The (100) surface plane of tetragonal Pt4BaSi4 (I4/m, tetragonal) (4.2 Å slab) was studied in r2SCAN+SOC (remark: doubtful: it includes the strain energy of another functional's geometry), where its surface formation energy equals 1.18 J/m². The (11-20) surface of Ta2Nb2CN3 (P-3m1) (7.7 Å film) was studied in PET-OMAD-S (machine-learned potential), where its surface formation energy equals 2.47 J/m². The (010) surface plane of monoclinic GaCuBeSe3 (Cm, monoclinic) (5.7 Å slab) was studied in DFT-PBEsol, where its surface formation energy equals 0.48 J/m². Within r2SCAN+SOC, the (11-20) surface plane of rhombohedral Y2PTe (R-3m, rhombohedral) (6.1 Å slab) (remark: doubtful: it includes the strain energy of another functional's geometry) is found to have a surface formation energy of 1.20 J/m². Within r2SCAN+SOC, the (001) surface of GdTiO3 (Pnma) (8.0 Å film) (remark: doubtful: it includes the strain energy of another functional's geometry) is found to have a surface formation energy of 1.23 J/m². Within PET-OMat-S (machine-learned potential), the (100) surface plane of tetragonal Ir2TbSi2 (I4/mmm, tetragonal) (8.1 Å slab) is found to have a surface formation energy of 1.96 J/m². Within DFT-r2SCAN, the (100) surface plane of tetragonal Hf8Si (I4/mmm, tetragonal) (13.9 Å slab) is found to have a surface formation energy of 2.04 J/m². Within HSE12, the (100) surface plane of tetragonal GaRhZr4 (I422, tetragonal) (16.6 Å slab) (remark: doubtful: it includes the strain energy of another functional's geometry) is found to have a surface formation energy of 1.92 J/m². The (001) surface of PtNi2 (Cmcm) (9.2 Å film) was studied in DFT-r2SCAN, where its surface formation energy equals 2.34 J/m². The (110) surface plane of tetragonal RhCrHf2 (P4/mmm, tetragonal) (6.8 Å slab) was studied in MACE-MPA-0 (machine-learned potential), where its surface formation energy equals 1.83 J/m². Within DFT-r2SCAN, the (100) surface plane of orthorhombic ordered In0.5Al0.5As0.5Sb0.5 (Pmmn, orthorhombic) (7.5 Å slab) (remark: doubtful: it includes the strain energy of another functional's geometry) is found to have a surface formation energy of 0.32 J/m². The (11-20) surface plane of rhombohedral InZnF6 (R-3, rhombohedral) (7.9 Å slab) was studied in DFT-HSE06 (remark: doubtful: it includes the strain energy of another functional's geometry), where its surface formation energy equals 0.36 J/m². The (10-10) surface plane of hexagonal SnIrLu (P-62m, hexagonal) (19.3 Å slab) was studied in DFT-PBEsol, where its surface formation energy equals 1.62 J/m². Within MEAM (force field), the (110) surface of AgCu9 (P4/mmm) (3.7 Å film) is found to have a surface formation energy of 1.24 J/m². The (100) surface of YNi2Zn4 (I4/mmm) (9.5 Å film) was studied in DFT-PBEsol, where its surface formation energy equals 1.47 J/m². The (11-20) surface plane of rhombohedral ordered Mg0.5Cd0.5Se (R-3m, rhombohedral) (5.9 Å slab) was studied in DFT-r2SCAN, where its surface formation energy equals 0.82 J/m².